crystal & functional & remark & result \\
\hline
Cu self-adatom on Cu(111) with 25 at.% Pt in the outermost layer & transition-state theory on RPBE with r2SCAN+rVV10's prefactor & not checked against measurements; the added element's arrangement is assumed & per-path rate constant for hopping in the lowest-barrier direction at 25 °C 6e+09 s⁻¹; per-path rate constant for hopping in the lowest-barrier direction at 100 °C 2e+10 s⁻¹; per-path rate constant for hopping in the lowest-barrier direction at 250 °C 7.9e+10 s⁻¹ \\
one Ru atom adsorbed on (2×1)-O/W(110) with 1/2 ML O at 3-fold hollow sites & transition-state theory on rev-vdW-DF2 with r2SCAN+rVV10's prefactor & the same calculation in r2SCAN+rVV10 missed its lab check on barriers; the adatom is metastable, as it's lower once it enters or rearranges the surface & per-path rate constant for hopping in the lowest-barrier direction at 25 °C 9.6e-06 s⁻¹; per-path rate constant for hopping in the lowest-barrier direction at 100 °C 0.034 s⁻¹; per-path rate constant for hopping in the lowest-barrier direction at 250 °C 380 s⁻¹; per-path rate constant for hopping in the lowest-barrier direction at 400 °C 66000 s⁻¹ \\
Cu on Ru(0001)-supported pseudomorphic bilayer Pt (one adatom) & transition-state theory on r2SCAN+rVV10 & not checked against measurements; the added element's arrangement is assumed & per-path rate constant for hopping in the lowest-barrier direction at 25 °C 4e+09 s⁻¹; per-path rate constant for hopping in the lowest-barrier direction at 100 °C 1.5e+10 s⁻¹; per-path rate constant for hopping in the lowest-barrier direction at 250 °C 6.3e+10 s⁻¹ \\
single Rh adatom on bare wurtzite ZnO(10-10) & transition-state theory on HSE06//r2SCAN+rVV10 with r2SCAN+rVV10's prefactor & the same calculation in r2SCAN+rVV10 missed its lab check on barriers; only a scale, as the barrier is under 3 kT & per-path rate constant for hopping in the lowest-barrier direction at 250 °C 9.6e+10 s⁻¹; per-path rate constant for hopping in the lowest-barrier direction at 400 °C 1.8e+11 s⁻¹ \\